| crystal | space group | case | theory | remark | result |
|---|---|---|---|---|---|
| t-barium tetrafluorostannate | - | In_Sn, 1 out of 4 | DFT-LDA | - | total magnetization of the cell 1 μ_B; largest local magnetic moment (spin contribution) 0.255 μ_B |
| CsLi3S2 | P-3m1 | P substituting for S, 1 in 12 | r2SCAN meta-GGA | - | total magnetization of the cell 1 μ_B; largest local magnetic moment (spin contribution) 0.347 μ_B |
| α-lead fluoride | #62 | In_Pb, 12.5% In-doped | DFT-LDA | - | total magnetization of the cell 1 μ_B; largest local magnetic moment (spin contribution) 0.423 μ_B |
| ordered Hf0.5Zr0.5O2 | #115 | Vac_Zr (q = 0), 24-site supercell | DFT (PBE) | - | total magnetization of the cell 4 μ_B; largest local magnetic moment (spin contribution) 0.691 μ_B |
| CaB2H8 | P42/m | Zn substituting for B, 12.5% Zn | BLYP | - | total magnetization of the cell 1 μ_B; largest local magnetic moment (spin contribution) 0.201 μ_B |
| rocksalt magnesium selenide | #225 | Mg_i (q = 0), 32-site supercell | DFT (PBEsol) | doubtful: the moment doesn't fit the electron count, so bands are partly filled on this k-mesh | total magnetization of the cell 0.961 μ_B; largest local magnetic moment (spin contribution) 0.023 μ_B |
| ordered Ga0.5Al0.5P | #156 | Al_P (q = 0) (site 4 of 6), 36-site supercell | DFT (PBE) | doubtful | total magnetization of the cell 0.050 μ_B |
| magnesium tin nitride | #156 | Vac_Mg (q = 0), -2% biaxial strain in the (0001) plane, 36-atom supercell | r²SCAN+rVV10 | - | total magnetization of the cell 2.074 μ_B; largest local magnetic moment (spin contribution) 0.435 μ_B |